Computed values

* monoclinic MgMnGeO5 (C2/c, No. 15): r2SCAN maximum atom-resolved spin moment 2.900 μ_B
* cubic Cs2MoNaF6 (Fm-3m, No. 225): PBE (remark: doubtful) maximum atom-resolved spin moment 1.705 μ_B